DFT results

Within PBEsol, wurtzite AlN with Y on 33.3% of the cation sites ((0001) film at +1% biaxial strain, one quasi-random Al32Y16N48 cell) (remark: not checked against measurements) is found to have an ε⊥^S (static, E ⊥ c) of 11.04 and a c-axis static dielectric constant, strain-clamped of 15.24.
Within HSE06, zinc- and vanadium-codoped wurtzite AlN, with 16.7% and 8.33% of cation sites occupied, respectively (zero stress, one Al36Zn8V4N48 special quasirandom structure (SQS)) is found to have an ε⊥^S (static, E ⊥ c) of 9.50 and a c-axis static dielectric constant, strain-clamped of 11.35.
Within HSE06, wurtzite Al0.75Sc0.25N with compensating vacancies on 4.17% of the cation sites and compensating vacancies on 4.17% of the N sites (stress-free, one quasi-random Al34Sc12N46 cell) is found to have an ε⊥^S (static, E ⊥ c) of 8.88 and a c-axis static dielectric constant, strain-clamped of 14.39.
Within LDA, magnesium- and silicon-codoped wurtzite AlN, with 25% and 25% of cation sites occupied, respectively (zero stress, one Al24Mg12Si12N48 special quasirandom structure (SQS)) is found to have an ε⊥^S (static, E ⊥ c) of 8.57 and a c-axis static dielectric constant, strain-clamped of 9.85.
magnesium- and tantalum-codoped wurtzite GaN, with 16.7% and 8.33% of cation sites occupied, respectively (zero stress, one Ga36Mg8Ta4N48 special quasirandom structure (SQS)) was studied in PBEsol (remark: not checked against measurements), where its ε⊥^S (static, E ⊥ c) equals 10.72 and its c-axis static dielectric constant, strain-clamped equals 12.08.
Within PBEsol, wurtzite AlN doped with 8.33% La on the cation sites ((0001) film, +1% biaxial strain, one Al44La4N48 SQS) (remark: not checked against measurements) is found to have an ε⊥^S (static, E ⊥ c) of 10.21 and a c-axis static dielectric constant, strain-clamped of 12.37.
zinc- and hafnium-codoped wurtzite Al0.67Sc0.33N, with 2.08% and 2.08% of cation sites occupied, respectively (zero stress, one Al30Sc16HfZnN48 special quasirandom structure (SQS)) was studied in HSE06, where its ε⊥^S (static, E ⊥ c) equals 9.37 and its c-axis static dielectric constant, strain-clamped equals 13.41.
wurtzite AlN with B on 4.17% of the cation sites and Gd on 4.17% of the cation sites (stress-free, one quasi-random Al44B2Gd2N48 cell) was studied in r2SCAN+rVV10, where its ε⊥^S (static, E ⊥ c) equals 8.57 and its c-axis static dielectric constant, strain-clamped equals 9.80.
Within r²SCAN, wurtzite AlN with In on 4.17% of the cation sites and Gd on 4.17% of the cation sites (stress-free, one quasi-random Al44In2Gd2N48 cell) is found to have an ε⊥^S (static, E ⊥ c) of 8.34 and a c-axis static dielectric constant, strain-clamped of 9.86.
wurtzite AlN with Ca on 16.7% of the cation sites and Ti on 16.7% of the cation sites ((0001) film at -3% biaxial strain, one quasi-random Al32Ca8Ti8N48 cell) was studied in LDA (remark: not checked against measurements), where its ε⊥^S (static, E ⊥ c) equals 10.42 and its c-axis static dielectric constant, strain-clamped equals 12.43.
wurtzite Al0.75Sc0.25N doped with Ca on 6.25% of cation sites and charge-compensated by vacancies on 2.08% of the N sites (zero stress, one Al33Sc12Ca3N47 special quasirandom structure (SQS)) was studied in HSE06, where its ε⊥^S (static, E ⊥ c) equals 9.50 and its c-axis static dielectric constant, strain-clamped equals 14.38.
wurtzite AlN with Hf on 6.25% of the cation sites and compensating vacancies on 2.08% of the cation sites ((0001) film at +1% biaxial strain, one quasi-random Al44Hf3N48 cell) was studied in PBEsol (remark: not checked against measurements), where its ε⊥^S (static, E ⊥ c) equals 8.93 and its c-axis static dielectric constant, strain-clamped equals 11.07.
zinc- and silicon-codoped wurtzite AlN, with 8.33% and 8.33% of cation sites occupied, respectively ((0001) film, -3% biaxial strain, one Al40Zn4Si4N48 SQS) was studied in r2SCAN+rVV10 (remark: not checked against measurements), where its ε⊥^S (static, E ⊥ c) equals 7.70 and its c-axis static dielectric constant, strain-clamped equals 9.05.
Within LDA, zinc- and zirconium-codoped wurtzite GaN, with 8.33% and 8.33% of cation sites occupied, respectively (zero stress, one Ga40Zn4Zr4N48 special quasirandom structure (SQS)) (remark: not checked against measurements) is found to have an ε⊥^S (static, E ⊥ c) of 10.65 and a c-axis static dielectric constant, strain-clamped of 13.29.
gallium- and yttrium-codoped wurtzite AlN, with 4.17% and 4.17% of cation sites occupied, respectively (zero stress, one Al44Ga2Y2N48 special quasirandom structure (SQS)) was studied in LDA, where its ε⊥^S (static, E ⊥ c) equals 8.50 and its c-axis static dielectric constant, strain-clamped equals 10.06.
Within r2SCAN+rVV10, wurtzite ZnO with Na on 4.17% of the cation sites and Al on 4.17% of the cation sites (stress-free, one quasi-random Zn44Na2Al2O48 cell) (remark: not checked against measurements) is found to have an ε⊥^S (static, E ⊥ c) of 8.47 and a c-axis static dielectric constant, strain-clamped of 9.32.
wurtzite Al0.75Sc0.25N with In on 8.33% of the cation sites (stress-free, one quasi-random Al32Sc12In4N48 cell) was studied in PBEsol, where its ε⊥^S (static, E ⊥ c) equals 9.91 and its c-axis static dielectric constant, strain-clamped equals 12.87.
Within r²SCAN, wurtzite-type ZnO (no applied stress or strain) is found to have an ε⊥^S (static, E ⊥ c) of 8.81 and a c-axis static dielectric constant, strain-clamped of 9.65.
wurtzite AlN with Mg on 16.7% of the cation sites and Hf on 16.7% of the cation sites ((0001) film at -3% biaxial strain, one quasi-random Al32Mg8Hf8N48 cell) was studied in PBEsol (remark: not checked against measurements), where its ε⊥^S (static, E ⊥ c) equals 9.32 and its c-axis static dielectric constant, strain-clamped equals 11.31.
Within PBEsol, zinc- and hafnium-codoped wurtzite AlN, with 4.17% and 4.17% of cation sites occupied, respectively (zero stress, one Al44Zn2Hf2N48 special quasirandom structure (SQS)) is found to have an ε⊥^S (static, E ⊥ c) of 8.64 and a c-axis static dielectric constant, strain-clamped of 10.53.
wurtzite GaN with Sr on 8.33% of the cation sites and Ti on 8.33% of the cation sites (stress-free, one quasi-random Ga40Sr4Ti4N48 cell) was studied in r²SCAN (remark: not checked against measurements), where its ε⊥^S (static, E ⊥ c) equals 11.18 and its c-axis static dielectric constant, strain-clamped equals 13.36.
wurtzite AlN doped with 37.5% Sc on the cation sites (zero stress, one Al30Sc18N48 special quasirandom structure (SQS)) was studied in PBEsol, where its ε⊥^S (static, E ⊥ c) equals 10.14 and its c-axis static dielectric constant, strain-clamped equals 14.35.
Within r²SCAN, hexagonal wurtzite Zn0.67Mg0.33O with 8.33% anion-site Se doping (zero stress, one Zn32Mg16O44Se4 special quasirandom structure (SQS)) (remark: not checked against measurements) is found to have an ε⊥^S (static, E ⊥ c) of 7.99 and a c-axis static dielectric constant, strain-clamped of 9.24.
Within HSE06, wurtzite Al0.67Sc0.33N doped with 8.33% La on the cation sites (zero stress, one Al28Sc16La4N48 special quasirandom structure (SQS)) is found to have an ε⊥^S (static, E ⊥ c) of 10.89 and a c-axis static dielectric constant, strain-clamped of 14.72.
Within r²SCAN, zinc- and silicon-codoped wurtzite AlN, with 16.7% and 16.7% of cation sites occupied, respectively ((0001) film, +2% biaxial strain, one Al32Zn8Si8N48 SQS) (remark: not checked against measurements) is found to have an ε⊥^S (static, E ⊥ c) of 9.10 and a c-axis static dielectric constant, strain-clamped of 10.05.
calcium- and hafnium-codoped wurtzite GaN, with 8.33% and 8.33% of cation sites occupied, respectively (zero stress, one Ga40Ca4Hf4N48 special quasirandom structure (SQS)) was studied in r2SCAN+rVV10 (remark: not checked against measurements), where its ε⊥^S (static, E ⊥ c) equals 10.30 and its c-axis static dielectric constant, strain-clamped equals 12.24.
Within HSE06, wurtzite Al0.75Sc0.25N with Ti on 12.5% of the cation sites and compensating vacancies on 4.17% of the cation sites (stress-free, one quasi-random Al28Sc12Ti6N48 cell) is found to have an ε⊥^S (static, E ⊥ c) of 10.18 and a c-axis static dielectric constant, strain-clamped of 19.69.
Within r2SCAN+rVV10, calcium- and silicon-codoped wurtzite GaN, with 16.7% and 16.7% of cation sites occupied, respectively ((0001) film, +2% biaxial strain, one Ga32Ca8Si8N48 SQS) (remark: not checked against measurements) is found to have an ε⊥^S (static, E ⊥ c) of 11.56 and a c-axis static dielectric constant, strain-clamped of 11.85.
wurtzite AlN doped with 6.25% B on the cation sites (zero stress, one Al45B3N48 special quasirandom structure (SQS)) was studied in LDA, where its ε⊥^S (static, E ⊥ c) equals 8.31 and its c-axis static dielectric constant, strain-clamped equals 9.76.
Within r²SCAN, wurtzite Al0.75Sc0.25N doped with 4.17% Gd on the cation sites (zero stress, one Al34Sc12Gd2N48 special quasirandom structure (SQS)) is found to have an ε⊥^S (static, E ⊥ c) of 9.50 and a c-axis static dielectric constant, strain-clamped of 12.52.
Within LDA, hexagonal wurtzite Zn0.67Mg0.33O with 4.17% anion-site S doping (zero stress, one Zn32Mg16O46S2 special quasirandom structure (SQS)) (remark: not checked against measurements) is found to have an ε⊥^S (static, E ⊥ c) of 7.73 and a c-axis static dielectric constant, strain-clamped of 8.75.
magnesium- and titanium-codoped wurtzite GaN, with 16.7% and 16.7% of cation sites occupied, respectively (zero stress, one Ga32Mg8Ti8N48 special quasirandom structure (SQS)) was studied in HSE06 (remark: not checked against measurements), where its ε⊥^S (static, E ⊥ c) equals 10.51 and its c-axis static dielectric constant, strain-clamped equals 12.21.